Computed values

We ran MACE-MPA-0 (machine-learned potential) on AuBiCo6In4 (P3m1, trigonal) and found that its formation energy is 0.23 eV per atom.